DFT results

HfCl4 adsorbed on Br-terminated Si(100)-(2×1) with one Br per dimer atom, coverage 0.85 per nm², intact by r²SCAN+rVV10 (remark: not checked against measurements) → adsorbate binding energy Eb (more negative = stronger binding) -0.37 eV